Calculated properties

compound & symmetry & case & theory & result \\
\hline
antimonselite (antimony selenide) & - & Gd at the Sb position (Gd$_\text{Sb}$), Wyckoff 4c, CN = 6 (Se), d$_{avg}$ = 2.95 Å & r²SCAN+rVV10 & Bader charge of the Gd atom (defect charge +2) 1.86 e; Bader charge of the Gd atom (defect charge 0) 1.87 e; Bader charge of the Gd atom (defect charge -2) 1.83 e \\
c-boron nitride & - & Gd at the B position (Gd$_\text{B}$) & r2SCAN & Bader charge of the Gd atom (defect charge 0) 1.78 e \\
zinc-blende boron phosphide & F$\bar{4}$3m, cubic & Gd at the B position (Gd$_\text{B}$) & r2SCAN & Bader charge of the Gd atom (defect charge +1) 1.50 e; Bader charge of the Gd atom (defect charge 0) 1.49 e \\
wurtzite cadmium sulfide & - & Gd at the Cd position (Gd$_\text{Cd}$) & r²SCAN+rVV10 & Bader charge of the Gd atom (defect charge +1) 1.93 e \\